At the r2SCAN molecular dynamics level, one impact of a neutral 35 eV Ar atom on Br-Si(100)(2×1) with one Si-Br bond on each dimer atom (incident along the normal, aimed at a point 0.1 Å from the highest Si atom, on a line that passes 0.77 Å from Br 2.1 Å above the top and 0.10 Å from Si at the top, slab at 0 K, depths below the host's highest atom, negative above it) (remark: one trajectory, not a mean) shows a ΔE<sub>pot</sub>(t = 1 fs) of -0.01 eV, a ΔE<sub>pot</sub>(t = 6 fs) of 0.04 eV, a ΔE<sub>pot</sub>(t = 11 fs) of 0.73 eV, a ΔE<sub>pot</sub>(t = 16.2 fs) of 5.16 eV, a ΔE<sub>pot</sub>(t = 22.2 fs) of 18.44 eV and a ΔE<sub>pot</sub>(t = 23.8 fs) of 19.35 eV.